{"compound": "Sc5VRu6", "space_group": "Cmmm", "system": "(132)-oriented surface", "method": "r²SCAN", "electron work function [eV]": 4.09}
{"compound": "Tb2NiRh2", "space_group": "Cmce", "system": "(112)-oriented surface, non-spin-polarized", "method": "r²SCAN", "electron work function [eV]": 3.66}
{"compound": "Y6GaSe5", "space_group": "C2/m", "system": "(10-1)-oriented surface", "method": "r²SCAN", "electron work function [eV]": 2.81}
{"compound": "C14 zirconium dialuminide", "space_group": "P6_3/mmc", "system": "(21-30)-oriented surface", "method": "r²SCAN", "electron work function [eV]": 3.98}
{"compound": "Co3Ga2", "space_group": "R-3m", "system": "(01-12)-oriented surface", "method": "r²SCAN", "electron work function [eV]": 4.64}
{"compound": "InGeTe2", "space_group": "R-3m", "system": "(10-11)-oriented surface", "method": "r²SCAN", "electron work function [eV]": 4.32}
{"compound": "NbPdGe", "space_group": "Pnma", "system": "(210)-oriented surface", "method": "r²SCAN", "electron work function [eV]": 4.64}
{"compound": "1T-ZrTe2", "space_group": "P-3m1", "system": "(0001) surface", "method": "rev-vdW-DF2", "electron work function [eV]": 5.09}
{"compound": "Pt2Al", "space_group": "Pmma", "system": "(610) surface", "method": "r²SCAN", "electron work function [eV]": 5.17}
{"compound": "Pd2SnSb", "space_group": "P-6m2", "system": "(11-20)-oriented surface", "method": "r²SCAN", "electron work function [eV]": 4.62}
{"compound": "HfZr4N", "space_group": "P6_3/mmc", "system": "(10-15)-oriented surface", "method": "r²SCAN", "electron work function [eV]": 3.86}
{"compound": "Pd2HfGa", "space_group": "P63/mmc", "system": "(11-21) surface", "method": "r²SCAN", "electron work function [eV]": 4.36}